[r2SCAN+rVV10] monoclinic (P21/c) ZrO2 with Se on 3.12% of the anion sites, stress-free, Zr32O62Se2 cell: monoclinic angle = 98.6 degrees, volume per cation site = 35.48 Å³